Computed values

ferroelectric orthorhombic HfO2, pair made of a Ta-on-Hf substitution and a Si-on-Hf substitution (TaHf–SiHf)
functional: r²SCAN
remark: some electrons of Si_Hf–Ta_Hf(-4) may be the host's own; the host may rearrange around Si_Hf–Ta_Hf(-4)
binding energy (positive if they attract) (Si_Hf(-2) + Ta_Hf(-2) → Si_Hf–Ta_Hf(-4)): -0.07 eV

monoclinic ZrO2 (P21/c), Ca on Zr's site next to Mg on Zr's site
functional: HSE
remark: the host may rearrange around Ca_Zr–Mg_Zr(0); the host may rearrange around Ca_Zr(0); the host may rearrange around Mg_Zr(+2)
binding energy (positive if they attract) (Fermi level at the host's own trapped hole's level): 0.31 eV